Q: What does RPBE//rev-vdW-DF2 give for CH2C(OH)CHCO adsorbed on Rh(100) (remark: the same calculation in rev-vdW-DF2 missed its lab check on binding energies)?
A: The adsorption free energy in the harmonic approximation at 200 °C and 10 Pa is -0.16 eV, the adsorption free energy in the harmonic approximation at 300 °C and 10 Pa is 0.17 eV and the adsorption free energy in the harmonic approximation at 400 °C and 10 Pa is 0.48 eV.

Task: estimate the RPBE//rev-vdW-DF2 result for Al(CH₃O)I₂/D0_23-ZrAl₃(110) (Al-terminated) (remark: the same calculation in rev-vdW-DF2 missed its lab check on binding energies).
Answer: adsorption free energy in the harmonic approximation at 200 °C and 10 Pa -0.48 eV, adsorption free energy in the harmonic approximation at 300 °C and 10 Pa -0.19 eV and adsorption free energy in the harmonic approximation at 400 °C and 10 Pa 0.10 eV

Q: What does rev-vdW-DF2 give for cyclo[CH2CH2CH2CHCH] adsorbed on Al/Ru-terminated RuAl(110) (remark: this method missed its lab check on binding energies)?
A: The adsorption free energy in the harmonic approximation at 200 °C and 10 Pa is -0.12 eV, the adsorption free energy in the harmonic approximation at 300 °C and 10 Pa is 0.15 eV and the adsorption free energy in the harmonic approximation at 400 °C and 10 Pa is 0.42 eV.

Q: What does optB88-vdW//rev-vdW-DF2 give for Hacac adsorbed on Al-terminated Ni2Al3(10-11) (Hacac: acetylacetone (enol)) (remark: the same calculation in rev-vdW-DF2 missed its lab check on binding energies)?
A: The adsorption free energy in the harmonic approximation at 200 °C and 10 Pa is -1.45 eV, the adsorption free energy in the harmonic approximation at 300 °C and 10 Pa is -1.14 eV and the adsorption free energy in the harmonic approximation at 400 °C and 10 Pa is -0.83 eV.

Q: What does optB88-vdW//rev-vdW-DF2 give for Al(N(CH3)2)2(Me-amd) adsorbed on Al/Cu-terminated η2-CuAl(001) (axes b < c < a) (Me-amd: N,N'-dimethylacetamidinate) (remark: the same calculation in rev-vdW-DF2 missed its lab check on binding energies)?
A: The adsorption free energy in the harmonic approximation at 200 °C and 10 Pa is -1.28 eV, the adsorption free energy in the harmonic approximation at 300 °C and 10 Pa is -0.90 eV and the adsorption free energy in the harmonic approximation at 400 °C and 10 Pa is -0.52 eV.

Task: estimate the optB88-vdW//rev-vdW-DF2 result for Al(N(CH3)2)2I adsorbed on Al/Cu-terminated θ-CuAl2(101) (remark: the same calculation in rev-vdW-DF2 missed its lab check on binding energies).
Answer: adsorption free energy in the harmonic approximation at 200 °C and 10 Pa -0.98 eV, adsorption free energy in the harmonic approximation at 300 °C and 10 Pa -0.65 eV and adsorption free energy in the harmonic approximation at 400 °C and 10 Pa -0.33 eV